Calculated properties

When the (100) surface of RuGeSi (P4/nmm) (10.2 Å film) is calculated with HSE06 (remark: doubtful), the vacuum work function is 4.88 eV.
We ran PBEsol on a (110) slab of Mg-Ga compound MgGa₅ (#12) (14.7 Å film) and found that its vacuum work function is 4.24 eV.
We ran HSE06 on a (110) slab of W-Mo-Cr compound W₃MoCr₂ (#123) (4.3 Å film) and found that its vacuum work function is 4.73 eV.
We ran AM05 on the (11-20) surface of Sr2Ni3 (P-3m1) (8.1 Å film) and found that its vacuum work function is 1.88 eV.
When a (100) slab of chromium diarsenide (#36) (9.1 Å film) is calculated with r2SCAN, the vacuum work function is 4.45 eV.
When the (001) surface of WIr8 (I4/mmm) (7.7 Å film) is calculated with vdW-DF3-opt1, the vacuum work function is 5.62 eV.
When a (110)-cut slab of Au-Cu-Bi compound Au₅CuBi₄ (about 12 Å thick, with P for the outermost Bi) is calculated with r2SCAN, the vacuum work function is 4.67 eV.
When a (010) slab of Zr-Ni-Cu compound Zr₂NiCu (#11) (6.2 Å film) is calculated with PBEsol, the vacuum work function is 3.85 eV.
When a (010) slab of rubidium mercury oxide (Rb₄Hg₂O) (#12) (4.2 Å film) is calculated with HSE06, the vacuum work function is 2.02 eV.
When a (001) slab of trinickel phosphide (#63) (16.4 Å film) is calculated with HSE06, the vacuum work function is 4.20 eV.
When the (101) surface of TaIr2 (I41/amd) (7.7 Å film) is calculated with PBEsol, the vacuum work function is 4.60 eV.
We ran LDA on a (110) slab of Ba-Ca compound BaCa (#129) (9.9 Å film) and found that its vacuum work function is 1.09 eV.